Simulation summary

PBEsol ΔSCF on HSE06 geometries run on HfO2/SiO2 on Si0.75Ge0.25(001) strained to Si, Si atom (bonded to 2 H at 1.48 to 1.49 Å, 1 O at 1.64 Å and 1 Ge at 2.38 Å; bonded to the added H; 0.2 Å into the amorphous SiO2 from the Si0.75Ge0.25/SiO2 interface at the channel's lower face) at interstitial H (charge 0; spin moment 1 μB; 1.4 Å into the amorphous SiO2 from the Si0.75Ge0.25/SiO2 interface at the channel's lower face) in a stack (remark: atoms' shifts narrowly missed their lab check; one small model of the interface; the alloy is an ordered stand-in; the frozen core made Si's shifts 12% too large in test molecules) finished: initial-state component of the Si 2p CLS vs. the same atom in the defect-free cell = -0.14 eV, final-state relaxation contribution to the Si 2p BE shift vs. the same atom with no defect = 0.19 eV